Relaxed structures from a DFT study of these cases:
- a 2-atom Ti cluster on α-cristobalite SiO2(101) with 2.4 OSiMe3 and 2.4 OH per nm²
- a single Ti adatom on α-cristobalite SiO2(101) with 2.4 OSiMe3 and 2.4 OH per nm²
- a 3-atom Ti cluster on α-cristobalite SiO2(101) with 2.4 OSiMe3 and 2.4 OH per nm²
- a 4-atom Ti cluster on α-cristobalite SiO2(101) with 2.4 OSiMe3 and 2.4 OH per nm²
- a 5-atom Ti cluster on α-cristobalite SiO2(101) with 2.4 OSiMe3 and 2.4 OH per nm²
- a 6-atom Ti cluster on α-cristobalite SiO2(101) with 2.4 OSiMe3 and 2.4 OH per nm²

They can include metastable forms and reference structures, such as a clean host or a free molecule. Learned potentials proposed many of the starting structures, and made any amorphous part.

A slab (C12H48O64Si36Ti, net moment 2 μB), relaxed in r2SCAN+rVV10 with the first 40 atoms held:
161
Lattice="12.8567 0 0 -2.0524 12.6918 0 0 0 30.6" pbc="T T F"
H 7.08 2.814 2
H 3.353 5.987 2
H -0.375 9.16 2
H 8.755 12.333 2
H 1.73 0.184 2.474
H 10.859 3.357 2.474
H 7.132 6.53 2.474
H 3.405 9.703 2.474
O 5.86 1.102 3.332
O 2.133 4.275 3.332
O 11.262 7.448 3.332
O 7.535 10.621 3.332
Si 6.589 2.542 3.355
Si 2.862 5.715 3.355
Si -0.866 8.888 3.355
Si 8.264 12.061 3.355
Si 2.254 0.294 3.843
O 9.266 0.518 3.774
Si 11.383 3.467 3.843
O 5.539 3.691 3.774
Si 7.656 6.64 3.843
O 1.812 6.864 3.774
Si 3.929 9.813 3.843
O 10.942 10.037 3.774
O 0 2.816 3.898
O 9.129 5.989 3.898
O 5.402 9.162 3.898
O 1.675 12.335 3.898
Si 5.232 0.017 4.345
O 2.383 1.84 4.29
Si 1.505 3.19 4.345
O 11.512 5.013 4.29
Si 10.634 6.363 4.345
O 7.785 8.186 4.29
Si 6.907 9.536 4.345
O 4.058 11.358 4.29
O 7.806 2.577 4.414
O 4.078 5.75 4.414
O 0.351 8.923 4.414
O 9.48 12.096 4.414
Si 9.102 1.723 4.834
Si 5.377 4.892 4.847
Si 1.648 8.067 4.837
O 10.413 2.667 4.867
O 6.682 5.845 4.865
O 2.956 9.014 4.865
Si 10.782 11.236 4.853
O -0.778 12.199 4.867
O 5.258 0.629 5.84
O 1.516 3.804 5.85
O 10.671 7.003 5.828
O 6.948 10.159 5.84
O 8.869 1.131 6.312
O 5.185 4.295 6.332
O 1.419 7.449 6.303
O 10.627 10.649 6.354
O 9.63 5.056 7.221
O 5.849 8.24 7.226
Si 4.835 0.205 7.345
O 0.51 1.901 7.324
Si 10.251 6.547 7.318
Si 6.498 9.716 7.329
O 2.122 11.425 7.283
Si 1.142 3.402 7.368
O 11.083 0.614 7.641
O 3.638 6.877 7.627
O 7.385 3.773 7.722
Si 2.154 7.502 7.736
Si 9.568 1.175 7.758
Si 5.876 4.342 7.792
Si -1.602 10.626 7.846
O 3.751 1.258 7.91
O 9.123 7.542 7.903
O -0.084 10.107 7.873
O 5.397 10.74 7.914
O 0.024 4.382 8.004
Si 12.544 0.875 8.231
Si 5.094 7.225 8.238
O 6.134 0.265 8.301
O 2.43 3.46 8.326
Si 8.875 4.075 8.266
O 11.539 6.607 8.283
O 2.272 9.014 8.281
O 7.759 9.741 8.332
O 9.679 2.673 8.352
O 5.947 5.859 8.36
Si 1.444 10.408 8.357
O -1.607 12.154 8.46
O 8.736 0.233 8.748
O 1.289 6.603 8.749
O 5.016 3.425 8.792
O 10.337 9.708 8.795
Si 5.312 12.064 8.844
Si 3.658 2.551 8.875
Si -0.079 5.753 8.872
Si 8.976 8.83 8.879
O 5.005 7.838 9.736
O 12.518 1.355 9.819
O 8.912 4.685 9.764
O 1.593 10.983 9.848
H 8.447 5.507 9.948
H 4.588 8.696 9.861
H 12.131 2.185 10.118
H -0.098 8.521 10.336
O 3.403 2.113 10.393
O -0.295 5.441 10.433
O 8.699 8.329 10.369
H 0.813 11.323 10.363
O 5.126 11.655 10.382
H 7.608 2.048 10.636
H 5.898 1.71 10.923
H 11.11 8.196 10.864
Ti -1.664 12.322 10.958
H 3.951 5.093 11.114
C -0.705 8.175 11.178
C 6.896 1.635 11.356
H 0.976 3.728 11.404
H 2.267 6.964 11.386
H 6.349 9.849 11.371
H 9.763 0.242 11.491
H 6.946 6 11.463
H 5.324 4.111 11.623
Si -0.134 6.497 11.73
Si 5.295 12.567 11.775
Si 3.255 2.826 11.891
C 4.292 4.375 11.864
Si 8.085 8.144 11.903
H -0.578 8.915 11.973
H 8.577 5.673 12.091
H 5.639 8.395 12.066
C 6.49 9.075 12.124
H 6.934 2.273 12.243
C 1.446 3.135 12.191
C 7.716 6.338 12.165
C 1.647 6.674 12.238
H 0.93 2.17 12.259
C 7.08 12.579 12.311
H 7.464 11.607 12.621
H 3.141 11.758 12.628
H 2.071 5.773 12.676
H 4.294 4.884 12.831
H 10.645 5.715 12.824
H 9.611 9.81 12.897
H 1.719 7.475 12.98
C 4.163 11.769 13.01
H 9.268 0.58 13.147
H 3.338 0.69 13.104
H 1.291 3.647 13.144
C 11.699 5.771 13.101
H 10.251 8.185 13.145
C 9.336 8.774 13.124
H 6.477 9.554 13.106
H 4.908 1.5 13.207
C 3.832 1.66 13.212
H 7.292 6.212 13.166
H 4.465 10.733 13.177
H 12.034 4.759 13.336
H 11.777 6.37 14.012
H 4.164 12.281 13.973
H 8.902 8.758 14.127
H 3.556 2.066 14.19

A slab (C12H48O64Si36Ti, net moment 2 μB), relaxed in r2SCAN+rVV10 with the first 40 atoms held:
161
Lattice="12.8567 0 0 -2.0524 12.6918 0 0 0 30.6" pbc="T T F"
H 7.08 2.814 2
H 3.353 5.987 2
H -0.375 9.16 2
H 8.755 12.333 2
H 1.73 0.184 2.474
H 10.859 3.357 2.474
H 7.132 6.53 2.474
H 3.405 9.703 2.474
O 5.86 1.102 3.332
O 2.133 4.275 3.332
O 11.262 7.448 3.332
O 7.535 10.621 3.332
Si 6.589 2.542 3.355
Si 2.862 5.715 3.355
Si -0.866 8.888 3.355
Si 8.264 12.061 3.355
Si 2.254 0.294 3.843
O 9.266 0.518 3.774
Si 11.383 3.467 3.843
O 5.539 3.691 3.774
Si 7.656 6.64 3.843
O 1.812 6.864 3.774
Si 3.929 9.813 3.843
O 10.942 10.037 3.774
O 0 2.816 3.898
O 9.129 5.989 3.898
O 5.402 9.162 3.898
O 1.675 12.335 3.898
Si 5.232 0.017 4.345
O 2.383 1.84 4.29
Si 1.505 3.19 4.345
O 11.512 5.013 4.29
Si 10.634 6.363 4.345
O 7.785 8.186 4.29
Si 6.907 9.536 4.345
O 4.058 11.358 4.29
O 7.806 2.577 4.414
O 4.078 5.75 4.414
O 0.351 8.923 4.414
O 9.48 12.096 4.414
Si 9.104 1.718 4.844
Si 1.649 8.073 4.833
O 10.406 2.675 4.869
Si 5.375 4.892 4.851
O 6.685 5.84 4.868
O 2.959 9.016 4.866
Si 10.777 11.235 4.85
O -0.775 12.19 4.865
O 5.295 0.64 5.837
O 10.711 6.988 5.831
O 6.983 10.158 5.833
O 1.468 3.793 5.858
O 8.896 1.122 6.329
O 5.162 4.317 6.347
O 1.409 7.503 6.314
O 10.568 10.623 6.328
O 9.504 5.157 7.247
O 5.81 8.287 7.231
O 1.977 11.505 7.201
Si 4.769 0.248 7.312
Si 10.203 6.624 7.311
Si 6.471 9.76 7.308
O 0.333 1.99 7.386
Si 1.026 3.447 7.383
O 3.578 6.969 7.693
O 11.021 0.579 7.83
Si 9.53 1.175 7.813
O 3.702 1.348 7.808
O 7.287 3.818 7.825
Si 5.775 4.397 7.841
Si 2.1 7.607 7.764
O 9.088 7.693 7.764
O -0.16 10.073 7.817
Si -1.648 10.702 7.813
O 5.359 10.83 7.769
O -0.024 4.531 7.979
Si 8.806 4.106 8.237
O 9.61 2.722 8.326
O 2.324 3.505 8.342
Si 5.048 7.308 8.274
O 2.226 9.129 8.307
Si 1.336 10.481 8.281
O -1.526 12.233 8.307
O 5.985 0.222 8.376
Si 12.512 0.905 8.388
O 5.863 5.916 8.39
O 11.408 6.658 8.377
O 7.683 9.812 8.374
O 8.582 0.322 8.793
Si 3.549 2.581 8.845
O 4.892 3.491 8.836
O 1.182 6.764 8.767
Si 8.95 8.912 8.825
O 10.274 9.84 8.811
Si 5.228 12.051 8.823
Si -0.142 5.853 8.909
O 8.908 4.718 9.792
O 4.988 7.949 9.757
O 1.392 11.118 9.775
O 12.544 1.373 9.926
H 4.657 8.846 9.875
H 0.988 11.981 9.919
H 8.625 5.629 9.965
H 11.847 1.94 10.319
O 3.276 1.986 10.309
O 8.72 8.25 10.272
O 5.086 11.419 10.294
O -0.284 5.584 10.491
H 0.263 8.833 10.742
H 2.575 6.862 10.934
H 11.454 8.286 10.916
H 5.441 1.226 10.964
H 7.15 1.681 10.971
H 8.905 11.149 11.32
Ti 9.695 3.552 11.406
H 0.978 3.768 11.352
C -0.424 8.295 11.399
C 6.369 1.147 11.527
H 4.154 4.662 11.527
H 6.158 9.52 11.579
Si 0.22 6.579 11.754
Si 8.496 8.759 11.85
H 10.397 10.328 11.773
Si 4.862 12.091 11.81
Si 3.046 2.481 11.889
C 2.073 6.672 11.883
H 6.243 7.813 11.998
C 9.334 10.414 12.008
H 0.618 2.223 12.104
C 1.308 3.068 12.12
H 2.692 10.944 12.086
H 9.268 0.038 12.187
H 5.307 3.499 12.158
C 4.276 3.84 12.237
C 6.677 8.793 12.202
H 2.488 5.766 12.32
H -0.507 8.875 12.323
H 6.253 1.667 12.478
H 10.224 7.146 12.542
H 2.599 0.182 12.626
H 2.32 7.499 12.557
H 4.026 9.972 12.717
C 3.625 10.987 12.652
C 6.449 12.211 12.769
C 9.259 7.462 12.934
H 4.264 0.602 13.038
C 3.25 0.988 12.98
H 8.622 6.576 13
H 9.242 10.823 13.017
H 1.214 3.557 13.092
H 6.854 11.259 13.103
H 4.13 4.251 13.24
H -0.747 4.824 13.211
H 6.489 9.036 13.251
C -0.411 5.853 13.358
H 8.312 0.132 13.656
H 3.399 11.317 13.668
H 11.622 6.407 13.803
H 2.924 1.236 13.994
H 9.415 7.834 13.95
H 0.404 5.835 14.087

A slab (C12H48O64Si36Ti, net moment 4 μB), relaxed in r2SCAN+rVV10 with the first 40 atoms held:
161
Lattice="12.8567 0 0 -2.0524 12.6918 0 0 0 30.6" pbc="T T F"
H 7.08 2.814 2
H 3.353 5.987 2
H -0.375 9.16 2
H 8.755 12.333 2
H 1.73 0.184 2.474
H 10.859 3.357 2.474
H 7.132 6.53 2.474
H 3.405 9.703 2.474
O 5.86 1.102 3.332
O 2.133 4.275 3.332
O 11.262 7.448 3.332
O 7.535 10.621 3.332
Si 6.589 2.542 3.355
Si 2.862 5.715 3.355
Si -0.866 8.888 3.355
Si 8.264 12.061 3.355
Si 2.254 0.294 3.843
O 9.266 0.518 3.774
Si 11.383 3.467 3.843
O 5.539 3.691 3.774
Si 7.656 6.64 3.843
O 1.812 6.864 3.774
Si 3.929 9.813 3.843
O 10.942 10.037 3.774
O 0 2.816 3.898
O 9.129 5.989 3.898
O 5.402 9.162 3.898
O 1.675 12.335 3.898
Si 5.232 0.017 4.345
O 2.383 1.84 4.29
Si 1.505 3.19 4.345
O 11.512 5.013 4.29
Si 10.634 6.363 4.345
O 7.785 8.186 4.29
Si 6.907 9.536 4.345
O 4.058 11.358 4.29
O 7.806 2.577 4.414
O 4.078 5.75 4.414
O 0.351 8.923 4.414
O 9.48 12.096 4.414
Si 9.106 1.72 4.838
Si 1.648 8.071 4.835
O 10.41 2.674 4.867
Si 5.377 4.89 4.852
O 6.681 5.845 4.866
O 2.957 9.015 4.867
Si 10.777 11.233 4.851
O -0.775 12.19 4.865
O 5.298 0.622 5.839
O 1.495 3.816 5.847
O 10.671 7.016 5.821
O 6.942 10.155 5.843
O 8.911 1.109 6.315
O 5.191 4.292 6.341
O 1.408 7.49 6.316
O 10.572 10.628 6.333
O 9.49 5.15 7.182
O 2.018 11.461 7.235
Si 4.777 0.224 7.313
O 0.401 1.919 7.263
Si 1.052 3.396 7.345
Si 10.176 6.617 7.303
O 5.813 8.286 7.268
Si 6.469 9.761 7.338
O 3.593 6.946 7.678
O 11.05 0.553 7.808
Si 9.559 1.172 7.789
O 3.688 1.319 7.776
Si 5.81 4.363 7.835
Si 2.108 7.556 7.764
O 9.1 7.681 7.843
O -0.149 10.058 7.804
Si -1.641 10.673 7.818
O 7.317 3.771 7.854
O 5.358 10.81 7.869
O -0.071 4.411 7.957
Si 12.557 0.889 8.296
O 9.679 2.728 8.268
O 2.314 3.462 8.343
Si 8.835 4.131 8.25
O 11.455 6.633 8.293
Si 5.06 7.271 8.28
O 2.192 9.063 8.35
Si 1.343 10.443 8.302
O -1.518 12.204 8.336
O 5.993 0.242 8.374
O 5.876 5.885 8.37
O 7.702 9.814 8.377
O 1.219 6.636 8.745
O 8.606 0.333 8.765
Si 3.563 2.548 8.822
O 4.898 3.463 8.812
Si -0.141 5.787 8.824
O 10.288 9.828 8.825
Si 8.951 8.914 8.887
Si 5.234 12.089 8.858
O 9.054 4.835 9.699
O -0.254 1.619 9.755
O 4.981 7.867 9.783
O 1.384 11.063 9.799
H 4.645 8.758 9.922
H 1.103 11.974 9.939
Ti 11.112 3.423 10.105
O 3.314 1.932 10.276
H 11.895 1.375 10.433
O -0.359 5.379 10.387
O 8.72 8.388 10.37
H 0.112 8.49 10.402
O 5.094 11.625 10.39
H 9.018 4.249 10.514
H 11.298 8.182 10.88
H 7.903 11.653 10.948
H 8.093 2.01 10.972
H 6.355 1.655 11.101
H 2.396 6.56 11.168
C -0.522 8.121 11.211
H 6.324 9.701 11.442
H 7.228 5.886 11.491
C 7.328 1.512 11.578
H 1.041 3.45 11.628
H 4.133 4.564 11.645
Si -0.024 6.401 11.712
C 7.536 12.151 11.85
Si 5.682 12.395 11.766
H 10.087 0.434 11.904
Si 3.213 2.281 11.9
Si 8.177 8.114 11.913
H -0.396 8.812 12.048
H 5.407 3.431 12.076
H 8.869 5.713 12.126
C 1.802 6.373 12.065
H 5.723 8.199 12.134
C 7.95 6.294 12.203
C 6.528 8.933 12.187
H 4.612 0.296 12.321
H 0.812 1.834 12.272
C 1.456 2.714 12.321
C 4.367 3.696 12.266
H 7.314 2.017 12.547
H 2.124 5.429 12.502
H 0.861 12.636 12.623
C 3.694 0.7 12.749
H 7.841 11.555 12.711
H 2.036 7.165 12.784
H 9.709 9.847 12.81
H 10.811 5.816 13.032
H 4.258 10.755 12.98
H 10.348 8.234 13.132
C 9.435 8.827 13.091
C 11.89 5.746 13.165
H 7.543 6.148 13.209
H 6.498 9.401 13.172
C 4.814 11.655 13.249
H 1.385 3.123 13.333
H 4.285 4.01 13.311
H -0.73 4.693 13.335
H 4.114 12.359 13.698
H 3.85 0.835 13.821
H 5.539 11.379 14.017
H -0.695 6.309 14.064
H 9.016 8.86 14.1

A slab (C12H48O64Si36Ti, net moment 3.9 μB), relaxed in PBEsol with the first 40 atoms held:
161
Lattice="12.8567 0 0 -2.0524 12.6918 0 0 0 30.6" pbc="T T F"
H 7.08 2.814 2
H 3.353 5.987 2
H -0.375 9.16 2
H 8.755 12.333 2
H 1.73 0.184 2.474
H 10.859 3.357 2.474
H 7.132 6.53 2.474
H 3.405 9.703 2.474
O 5.86 1.102 3.332
O 2.133 4.275 3.332
O 11.262 7.448 3.332
O 7.535 10.621 3.332
Si 6.589 2.542 3.355
Si 2.862 5.715 3.355
Si -0.866 8.888 3.355
Si 8.264 12.061 3.355
Si 2.254 0.294 3.843
O 9.266 0.518 3.774
Si 11.383 3.467 3.843
O 5.539 3.691 3.774
Si 7.656 6.64 3.843
O 1.812 6.864 3.774
Si 3.929 9.813 3.843
O 10.942 10.037 3.774
O 0 2.816 3.898
O 9.129 5.989 3.898
O 5.402 9.162 3.898
O 1.675 12.335 3.898
Si 5.232 0.017 4.345
O 2.383 1.84 4.29
Si 1.505 3.19 4.345
O 11.512 5.013 4.29
Si 10.634 6.363 4.345
O 7.785 8.186 4.29
Si 6.907 9.536 4.345
O 4.058 11.358 4.29
O 7.806 2.577 4.414
O 4.078 5.75 4.414
O 0.351 8.923 4.414
O 9.48 12.096 4.414
Si 9.108 1.719 4.849
Si 1.649 8.069 4.848
O 10.416 2.674 4.884
Si 5.38 4.888 4.868
O 6.687 5.846 4.881
O 2.963 9.016 4.884
Si 10.779 11.233 4.862
O -0.769 12.192 4.882
O 10.671 7.013 5.834
O 5.292 0.625 5.851
O 1.516 3.811 5.857
O 6.933 10.149 5.859
O 8.902 1.111 6.334
O 1.393 7.489 6.336
O 5.199 4.298 6.371
O 10.566 10.64 6.356
O 9.498 5.149 7.219
Si 4.802 0.218 7.342
O 0.441 1.902 7.293
Si 10.195 6.616 7.331
O 5.837 8.268 7.311
O 2.058 11.443 7.262
Si 1.083 3.388 7.363
Si 6.489 9.752 7.371
O 3.597 6.935 7.669
O 11.071 0.539 7.79
Si 9.577 1.165 7.804
O 3.7 1.294 7.844
Si 2.108 7.546 7.786
O -0.132 10.058 7.795
Si -1.627 10.68 7.84
O 7.328 3.78 7.904
Si 5.812 4.364 7.878
O 9.114 7.672 7.894
O 5.371 10.788 7.938
O -0.06 4.401 7.959
Si 12.564 0.891 8.329
O 9.698 2.72 8.305
Si 8.853 4.135 8.307
O 11.483 6.647 8.321
Si 5.047 7.272 8.322
Si 1.355 10.435 8.33
O 6.032 0.254 8.396
O 2.338 3.465 8.378
O 5.863 5.88 8.448
O 2.204 9.049 8.395
O 7.737 9.825 8.4
O -1.5 12.204 8.394
O 8.652 0.317 8.807
O 1.24 6.619 8.792
Si 3.573 2.534 8.889
O 4.919 3.443 8.867
Si -0.13 5.766 8.857
Si 8.978 8.917 8.935
O 10.328 9.822 8.87
Si 5.263 12.09 8.91
O 12.561 1.613 9.806
O 9.096 4.796 9.782
O 4.914 7.881 9.824
O 1.377 11.043 9.838
H 4.585 8.792 9.916
Ti 11.156 3.443 9.979
H 1.086 11.963 9.967
H 11.768 1.387 10.418
O 3.297 1.938 10.352
O -0.347 5.314 10.42
O 8.744 8.422 10.435
O 5.108 11.673 10.463
H 9.118 4.148 10.574
H 0.289 8.43 10.623
H 6.622 1.834 11.117
H 8.41 2.034 11.135
H 11.442 8.136 11.054
H 7.932 11.499 11.069
H 2.484 6.377 11.188
C -0.376 8.022 11.4
C 7.545 1.582 11.664
H 0.981 3.282 11.765
H 7.482 5.836 11.805
Si 0.069 6.26 11.796
H 6.368 9.733 11.762
Si 5.75 12.436 11.832
H 10.191 0.351 11.929
C 7.587 12.083 11.937
Si 3.102 1.989 12.011
H 5.823 8.058 11.985
Si 8.288 8.163 12.018
H 9.229 5.839 12.121
C 1.903 6.133 12.09
H 2.257 12.497 12.182
H 0.665 1.634 12.32
H -0.244 8.657 12.292
C 6.564 8.801 12.311
H 0.498 12.286 12.343
C 1.356 2.484 12.427
H 4.147 4.22 12.359
H 2.192 5.13 12.436
C 8.28 6.337 12.374
H 5.364 2.928 12.463
C 3.397 0.249 12.609
H 7.498 2.054 12.659
C 4.33 3.197 12.724
H 9.703 10.071 12.78
H 7.856 11.529 12.849
H 2.187 6.856 12.873
C 9.508 9.044 13.126
C -0.856 5.561 13.246
H 10.918 5.743 13.193
H 10.47 8.514 13.178
H 4.574 10.688 13.161
H -0.707 4.471 13.308
C 4.83 11.748 13.306
H 8.083 6.179 13.448
H 6.417 9 13.386
H 1.294 2.844 13.467
H 3.9 12.304 13.495
H 3.493 0.223 13.707
H 4.253 3.214 13.823
H 9.102 9.103 14.149
H -0.476 6.022 14.174
H 5.455 11.825 14.211

A slab (C12H48O64Si36Ti, net moment 3.5 μB), relaxed in rev-vdW-DF2 with the first 40 atoms held:
161
Lattice="12.8567 0 0 -2.0524 12.6918 0 0 0 30.6" pbc="T T F"
H 7.08 2.814 2
H 3.353 5.987 2
H -0.375 9.16 2
H 8.755 12.333 2
H 1.73 0.184 2.474
H 10.859 3.357 2.474
H 7.132 6.53 2.474
H 3.405 9.703 2.474
O 5.86 1.102 3.332
O 2.133 4.275 3.332
O 11.262 7.448 3.332
O 7.535 10.621 3.332
Si 6.589 2.542 3.355
Si 2.862 5.715 3.355
Si -0.866 8.888 3.355
Si 8.264 12.061 3.355
Si 2.254 0.294 3.843
O 9.266 0.518 3.774
Si 11.383 3.467 3.843
O 5.539 3.691 3.774
Si 7.656 6.64 3.843
O 1.812 6.864 3.774
Si 3.929 9.813 3.843
O 10.942 10.037 3.774
O 0 2.816 3.898
O 9.129 5.989 3.898
O 5.402 9.162 3.898
O 1.675 12.335 3.898
Si 5.232 0.017 4.345
O 2.383 1.84 4.29
Si 1.505 3.19 4.345
O 11.512 5.013 4.29
Si 10.634 6.363 4.345
O 7.785 8.186 4.29
Si 6.907 9.536 4.345
O 4.058 11.358 4.29
O 7.806 2.577 4.414
O 4.078 5.75 4.414
O 0.351 8.923 4.414
O 9.48 12.096 4.414
Si 9.105 1.718 4.851
O 10.418 2.672 4.895
Si 5.379 4.885 4.873
O 6.689 5.845 4.892
Si 1.648 8.065 4.855
O 2.964 9.016 4.893
Si 10.778 11.229 4.872
O -0.768 12.193 4.892
O 10.668 7.019 5.834
O 5.302 0.629 5.851
O 1.509 3.823 5.858
O 6.938 10.158 5.858
O 8.875 1.094 6.329
O 1.391 7.469 6.338
O 5.196 4.272 6.37
O 10.567 10.628 6.369
O 9.472 5.158 7.222
Si 4.767 0.237 7.332
O 0.385 1.932 7.291
Si 10.159 6.638 7.328
O 5.781 8.281 7.288
O 2.005 11.465 7.259
Si 1.05 3.42 7.365
Si 6.443 9.766 7.359
O 3.578 6.882 7.711
O 11.044 0.495 7.785
Si 9.554 1.146 7.796
O 3.663 1.34 7.782
Si 2.095 7.531 7.798
O 9.056 7.702 7.846
O 7.327 3.724 7.915
Si 5.818 4.347 7.878
O -0.149 10.031 7.858
Si -1.644 10.662 7.866
O 5.317 10.821 7.884
O -0.092 4.436 7.963
Si 12.539 0.877 8.302
O 9.728 2.705 8.296
Si 8.854 4.11 8.294
O 11.426 6.694 8.348
Si 5.046 7.253 8.316
Si 1.357 10.431 8.344
O 5.973 0.274 8.422
O 2.299 3.49 8.396
O 5.909 5.88 8.409
O 2.229 9.053 8.371
O 7.666 9.838 8.428
O -1.506 12.204 8.406
O 8.607 0.332 8.813
O 1.186 6.648 8.807
Si 3.547 2.55 8.867
O 4.895 3.463 8.879
Si -0.193 5.794 8.887
Si 8.918 8.917 8.93
O 10.269 9.834 8.889
Si 5.214 12.095 8.898
O 12.493 1.64 9.779
O 9.101 4.774 9.779
O 4.951 7.85 9.83
O 1.418 11.039 9.857
Ti 11.196 3.496 9.987
H 4.548 8.726 9.956
H 1.134 11.958 10.006
O 3.282 1.9 10.318
O 8.686 8.363 10.414
O 5.082 11.634 10.445
O -0.363 5.398 10.476
H 12.244 1.115 10.576
H 8.961 4.182 10.574
H 0.248 8.55 10.577
H 8.2 2.028 11.02
H 11.395 8.246 10.969
H 7.931 11.56 10.983
H 6.436 1.723 11.137
H 2.457 6.446 11.204
C -0.434 8.159 11.347
C 7.41 1.549 11.624
H 6.281 9.685 11.599
H 1.002 3.387 11.724
H 7.306 5.826 11.677
H 10.145 0.45 11.787
H 4.17 4.487 11.761
Si 0.035 6.412 11.815
C 7.591 12.158 11.844
Si 5.724 12.414 11.807
Si 3.196 2.205 11.967
Si 8.186 8.115 11.991
C 1.876 6.345 12.133
H 5.713 8.1 12.149
H 5.422 3.321 12.229
H 9.014 5.749 12.186
H -0.337 8.822 12.222
H 4.559 0.157 12.341
C 8.065 6.283 12.332
C 6.496 8.857 12.287
H 0.788 1.767 12.411
C 1.44 2.655 12.419
C 4.372 3.602 12.384
H 7.408 2.052 12.604
H 2.178 5.417 12.637
H 0.783 12.536 12.622
C 3.642 0.58 12.771
H 2.156 7.187 12.789
H 9.687 9.948 12.784
H 7.927 11.655 12.763
C 9.436 8.933 13.127
H 4.337 10.771 13.094
H 10.868 5.903 13.192
H 10.371 8.362 13.201
C -0.907 5.744 13.279
H 6.432 9.237 13.317
C 4.882 11.697 13.326
H 1.397 3.079 13.436
H 4.253 3.903 13.437
H -0.74 4.66 13.381
H 7.745 6.129 13.376
H 4.169 12.412 13.756
H 3.791 0.69 13.857
H 9.013 9.014 14.141
H 5.627 11.464 14.102
H -0.56 6.238 14.202

A slab (C12H48O64Si36Ti2, net moment 2 μB), relaxed in r2SCAN+rVV10 with the first 40 atoms held:
162
Lattice="12.8567 0 0 -2.0524 12.6918 0 0 0 30.6" pbc="T T F"
H 7.08 2.814 2
H 3.353 5.987 2
H -0.375 9.16 2
H 8.755 12.333 2
H 1.73 0.184 2.474
H 10.859 3.357 2.474
H 7.132 6.53 2.474
H 3.405 9.703 2.474
O 5.86 1.102 3.332
O 2.133 4.275 3.332
O 11.262 7.448 3.332
O 7.535 10.621 3.332
Si 6.589 2.542 3.355
Si 2.862 5.715 3.355
Si -0.866 8.888 3.355
Si 8.264 12.061 3.355
Si 2.254 0.294 3.843
O 9.266 0.518 3.774
Si 11.383 3.467 3.843
O 5.539 3.691 3.774
Si 7.656 6.64 3.843
O 1.812 6.864 3.774
Si 3.929 9.813 3.843
O 10.942 10.037 3.774
O 0 2.816 3.898
O 9.129 5.989 3.898
O 5.402 9.162 3.898
O 1.675 12.335 3.898
Si 5.232 0.017 4.345
O 2.383 1.84 4.29
Si 1.505 3.19 4.345
O 11.512 5.013 4.29
Si 10.634 6.363 4.345
O 7.785 8.186 4.29
Si 6.907 9.536 4.345
O 4.058 11.358 4.29
O 7.806 2.577 4.414
O 4.078 5.75 4.414
O 0.351 8.923 4.414
O 9.48 12.096 4.414
Si 9.103 1.722 4.841
Si 5.376 4.894 4.84
Si 1.643 8.07 4.818
O 10.409 2.673 4.868
O 6.679 5.851 4.868
O 2.96 9.003 4.864
Si 10.79 11.231 4.878
O -0.781 12.208 4.859
O 5.242 0.618 5.838
O 1.498 3.824 5.841
O 10.699 7.01 5.824
O 6.922 10.167 5.846
O 1.362 7.381 6.24
O 8.88 1.153 6.334
O 5.191 4.303 6.331
O 10.719 10.647 6.391
O 9.52 5.18 7.242
Si 4.723 0.277 7.332
O 0.391 1.99 7.333
Si 1.05 3.462 7.349
Si 10.214 6.641 7.312
O 5.726 8.383 7.31
Si 6.438 9.836 7.349
O 1.986 11.534 7.425
O 3.579 6.793 7.574
Si 2.115 7.523 7.642
O 11.026 0.62 7.771
Si 9.547 1.249 7.798
O 3.696 1.456 7.774
O 7.344 3.8 7.802
Si 5.857 4.414 7.795
O 9.121 7.718 7.81
O -0.054 4.496 7.937
Si -1.547 10.737 7.923
O 5.393 10.931 7.91
O 2.35 9.034 8.095
O -0.069 10.162 8.143
Si 4.995 7.248 8.177
O 6.01 0.428 8.321
Si 12.506 0.959 8.342
O 9.675 2.774 8.336
O 2.322 3.585 8.34
Si 8.843 4.156 8.293
O 5.964 5.963 8.287
O 11.445 6.669 8.357
O 7.678 9.826 8.382
O -1.575 12.284 8.415
O 1.229 6.706 8.722
Si 1.46 10.581 8.726
O 8.606 0.42 8.814
Si 3.587 2.691 8.799
O 4.925 3.599 8.824
Si 8.964 8.956 8.843
Si 5.192 12.234 8.838
Si -0.121 5.829 8.853
O 10.273 9.885 8.851
H 2.897 0.147 9.723
O 4.645 7.838 9.689
O 12.442 1.58 9.846
O 8.886 4.77 9.796
H 12.108 2.477 9.941
H 8.661 5.698 9.912
O 1.101 11.921 9.894
H 5.323 8.33 10.175
Ti 2.782 9.043 10.2
O 3.352 2.125 10.289
O 8.661 8.329 10.299
H -0.298 8.614 10.331
O -0.238 5.491 10.432
O 4.944 11.966 10.454
Ti 2.84 11.241 10.784
H 10.23 0.259 10.943
H 2.415 6.717 10.929
H 8.349 2.335 10.958
H 11.028 8.068 11
H 6.619 2.076 11.143
C -0.768 8.179 11.221
H 7.741 11.26 11.159
H 4.029 4.979 11.296
C 7.595 1.859 11.587
H 1.058 3.759 11.611
C 7.622 12.261 11.579
Si 7.877 0.021 11.715
Si 0.043 6.578 11.675
H 6.137 9.411 11.715
H 5.379 3.968 11.797
Si 3.269 2.676 11.853
C 1.883 6.942 11.859
Si 8.375 8.257 11.927
C 4.332 4.203 12.002
H 5.973 7.658 11.971
H -0.643 8.917 12.017
H 0.906 2.085 12.136
H 8.004 5.81 12.143
H 9.727 6.177 12.127
H 2.003 8.011 12.15
C 6.558 8.544 12.236
H 9.843 10.257 12.17
C 1.491 2.999 12.264
C 8.757 6.524 12.486
H 7.629 2.34 12.568
H 2.374 6.368 12.647
H 8.091 12.261 12.566
H 4.994 1.143 12.688
H 3.393 0.387 12.79
C 9.417 9.51 12.842
C 3.945 1.322 12.93
H 4.273 4.625 13.009
H 11.467 5.078 13.039
C -0.615 5.818 13.247
H 1.382 3.332 13.299
H 6.38 8.712 13.303
H 5.299 10.925 13.343
C 5.112 11.997 13.28
H 10.246 9.023 13.358
H 4.035 12.139 13.396
H 8.775 6.478 13.579
H 8.819 10.034 13.591
H 0.177 5.319 13.807
H -1.048 6.583 13.895
H 3.896 1.585 13.99
H 5.59 12.476 14.141
